{"formula": "second transition state in the aqueous cleavage of the In-O bond of In(OH)2(H2O)-OGa(OH)2(H2O) (a cluster model of an oxide of In, Ga, Zn or Sn, such as IGZO or ITO) by HF", "case": "3 further explicit waters, etchant at 1 mol/L, a path on which the metal first binds the new group; at this point: In-O breaks", "xc": "ωB97M-V/SMD//B3LYP-D4", "Wiberg index of the scissile In–O bond to the leaving group": 0.06, "IAO charge on the central In atom [e]": 1.66, "IAO charge q(O) of the leaving atom [e]": -0.87}
{"formula": "TS1 structure for attack of HCl on In(OH)F(H2O)-OIn(OH)2(H2O) (a molecular model of In2O3) leading to In–O cleavage in water", "case": "3 further explicit waters, etchant at 1 mol/L, its parts already together, a path on which the metal first binds the new group; at this point: In-Cl forms", "xc": "ωB97M-V/SMD//B3LYP-D4", "Wiberg index of the scissile In–O bond to the leaving group": 0.42, "IAO charge on the central In atom [e]": 1.64, "IAO charge q(O) of the leaving atom [e]": -0.90, "In-Cl WBO (bond being formed)": 0.15}
{"formula": "second intermediate in the aqueous cleavage of the In-O bond of [In(OH)3-OSi(OH)3]⁻ (a cluster model of a silicate of In) by HCl", "case": "3 further explicit waters, etchant at 1 mol/L, its parts already together, a path on which the metal first binds the new group; at this point: with the bond whole and a new group other than water on the metal", "xc": "ωB97M-V/SMD//B3LYP-D4", "Wiberg index of the scissile In–O bond to the leaving group": 0.20, "IAO charge on the central In atom [e]": 1.45, "IAO charge q(O) of the leaving atom [e]": -0.89, "WBI of the newly formed In–Cl bond": 0.62}
{"formula": "first transition state in the aqueous cleavage of the In-O bond of In(OH)2(H2O)-OSn(OH)3 (a cluster model of an oxide of In, Ga, Zn or Sn, such as IGZO or ITO) by HCl", "case": "3 further explicit waters, etchant at 1 mol/L, its parts already together, a path on which the metal first binds the new group; at this point: In-Cl forms", "xc": "ωB97M-V/SMD//B3LYP-D4", "Wiberg index of the scissile In–O bond to the leaving group": 0.41, "IAO charge on the central In atom [e]": 1.59, "IAO charge q(O) of the leaving atom [e]": -0.88, "In-Cl WBO (bond being formed)": 0.17}
{"formula": "the first transition state in the aqueous cleavage of the In-O bond of In(OH)F(H2O)-OIn(OH)2(H2O) (a cluster model of In2O3) by HF", "case": "3 further explicit waters, etchant at 1 mol/L, a path on which the metal first binds the new group; at this point: In-F forms", "xc": "ωB97M-V/SMD//B3LYP-D4", "Wiberg index of the scissile In–O bond to the leaving group": 0.38, "IAO charge on the central In atom [e]": 1.64, "IAO charge q(O) of the leaving atom [e]": -0.90, "In-F WBO (bond being formed)": 0.09}